Computed values

Formula & Case & Method & Remark & ¹⁴N NQCC [MHz] \\
\hline
AlN & point defect Vac_N, charge -2, spin 1/2, about Cs symmetry, nucleus: N with 4 Al at 1.87 to 2.02 Å, 2.02 Å from the atom with the most spin, mean of 2 alike & DD-PBE0 on HSE06 geometries & the sign means little, as η is near 1 & -0.40 \\